Computed values

* Ta3P5 (Cmcm), +3% biaxial strain in the (010) plane: DFT (r2SCAN) mean atomic volume 19.7 Å³/atom
* Sc4PdNi2Cu (R-3m): DFT (r2SCAN) mean atomic volume 16.5 Å³/atom
* CsRbSn$_2$O$_3$ (C2): MACE-MPA-0 (machine-learned potential) mean atomic volume 27.1 Å³/atom
* Y$_6$InBiO$_2$ (Fm-3m): DFT-LDA mean atomic volume 20.7 Å³/atom